γ′-vanadia | r2SCAN meta-GGA | vibrational free energy (50 K): 77 meV/atom | vibrational free energy (100 K): 75 meV/atom | vibrational free energy (200 K): 65 meV/atom | vibrational free energy (298 K): 49 meV/atom | vibrational free energy (600 K): -36 meV/atom | vibrational free energy (1000 K): -201 meV/atom
C<sub>2</sub>H<sub>2</sub>O<sub>4</sub>Pb (lead(II) formate) (P2<sub>1</sub>2<sub>1</sub>2<sub>1</sub>, No. 19) | r2SCAN+rVV10 | vibrational free energy (50 K): 142 meV/atom | vibrational free energy (100 K): 140 meV/atom | vibrational free energy (200 K): 128 meV/atom | vibrational free energy (298 K): 110 meV/atom | vibrational free energy (600 K): 27 meV/atom | vibrational free energy (1000 K): -126 meV/atom
Ba<sub>2</sub>ZnAsN (P2<sub>1</sub>/m, No. 11) | r2SCAN+rVV10 | vibrational free energy (50 K): 29 meV/atom | vibrational free energy (100 K): 24 meV/atom | vibrational free energy (200 K): 1 meV/atom | vibrational free energy (298 K): -33 meV/atom | vibrational free energy (600 K): -179 meV/atom | vibrational free energy (1000 K): -433 meV/atom
6H-BaTcO3 (P63/mmc) | r2SCAN meta-GGA | vibrational free energy (50 K): 58 meV/atom | vibrational free energy (100 K): 56 meV/atom | vibrational free energy (200 K): 45 meV/atom | vibrational free energy (298 K): 25 meV/atom | vibrational free energy (600 K): -72 meV/atom | vibrational free energy (1000 K): -257 meV/atom
ZrS<sub>2</sub> (zirconium(IV) sulfide) (Fd-3m, No. 227) | r2SCAN meta-GGA | vibrational free energy (50 K): 39 meV/atom | vibrational free energy (100 K): 36 meV/atom | vibrational free energy (200 K): 21 meV/atom | vibrational free energy (298 K): -3 meV/atom | vibrational free energy (600 K): -121 meV/atom | vibrational free energy (1000 K): -337 meV/atom
NdNi2Ge2 (I4/mmm) | r2SCAN meta-GGA | vibrational free energy (50 K): 29 meV/atom | vibrational free energy (100 K): 24 meV/atom | vibrational free energy (200 K): 4 meV/atom | vibrational free energy (298 K): -27 meV/atom | vibrational free energy (600 K): -167 meV/atom | vibrational free energy (1000 K): -411 meV/atom
CoIn<sub>3</sub> (P4<sub>2</sub>/mnm, No. 136) | r2SCAN meta-GGA | vibrational free energy (50 K): 22 meV/atom | vibrational free energy (100 K): 16 meV/atom | vibrational free energy (200 K): -9 meV/atom | vibrational free energy (298 K): -46 meV/atom | vibrational free energy (600 K): -204 meV/atom | vibrational free energy (1000 K): -473 meV/atom
SrLaAuSe<sub>2</sub>S (Cmcm, No. 63) | r2SCAN+rVV10 | vibrational free energy (50 K): 21 meV/atom | vibrational free energy (100 K): 14 meV/atom | vibrational free energy (200 K): -13 meV/atom | vibrational free energy (298 K): -53 meV/atom | vibrational free energy (600 K): -216 meV/atom | vibrational free energy (1000 K): -493 meV/atom
Cu2InAlSe2S2 (C2) | r2SCAN meta-GGA | vibrational free energy (50 K): 34 meV/atom | vibrational free energy (100 K): 30 meV/atom | vibrational free energy (200 K): 11 meV/atom | vibrational free energy (298 K): -19 meV/atom | vibrational free energy (600 K): -152 meV/atom | vibrational free energy (1000 K): -387 meV/atom
antifluorite dirubidium oxide | r2SCAN+rVV10 | vibrational free energy (50 K): 23 meV/atom | vibrational free energy (100 K): 17 meV/atom | vibrational free energy (200 K): -9 meV/atom | vibrational free energy (298 K): -47 meV/atom | vibrational free energy (600 K): -205 meV/atom | vibrational free energy (1000 K): -475 meV/atom
MgSeO<sub>3</sub> (magnesium selenite) (Pnma, No. 62) | r2SCAN meta-GGA | vibrational free energy (50 K): 70 meV/atom | vibrational free energy (100 K): 69 meV/atom | vibrational free energy (200 K): 61 meV/atom | vibrational free energy (298 K): 46 meV/atom | vibrational free energy (600 K): -34 meV/atom | vibrational free energy (1000 K): -196 meV/atom
La<sub>4</sub>N<sub>2</sub>S<sub>3</sub> (C2/m, No. 12) | r2SCAN+rVV10 | vibrational free energy (50 K): 39 meV/atom | vibrational free energy (100 K): 36 meV/atom | vibrational free energy (200 K): 19 meV/atom | vibrational free energy (298 K): -8 meV/atom | vibrational free energy (600 K): -131 meV/atom | vibrational free energy (1000 K): -353 meV/atom